First-principles data

When Ni3Cu2Al (space group P-3m1) is calculated with EAM (force field), the single-crystal elastic constant C44 is 40.63 GPa, the ν<sub>VRH</sub> is 0.297, the v<sub>L</sub> (polycrystal) is 4.590 km s⁻¹, the polycrystalline shear wave velocity is 2.465 km s⁻¹ and the Debye characteristic temperature from elastic data is 358.5 K.
When LaYO<sub>3</sub> (space group R-3) is calculated with PBEsol, the single-crystal elastic constant C44 is 47.07 GPa, the ν<sub>VRH</sub> is 0.329, the v<sub>L</sub> (polycrystal) is 5.683 km s⁻¹, the polycrystalline shear wave velocity is 2.866 km s⁻¹ and the Debye characteristic temperature from elastic data is 382.5 K.
When Y3Si2 (space group P4/mbm) is calculated with PET-OMat-S (machine-learned potential), the single-crystal elastic constant C44 is 61.09 GPa and the ν<sub>VRH</sub> is 0.262.
We ran SevenNet-0 (machine-learned potential) on Cs2LiCrBr6 (space group P-3m1) and found that its single-crystal elastic constant C44 is 1.84 GPa, its ν<sub>VRH</sub> is 0.339, its v<sub>L</sub> (polycrystal) is 2.034 km s⁻¹, its polycrystalline shear wave velocity is 1.003 km s⁻¹ and its Debye characteristic temperature from elastic data is 103.9 K.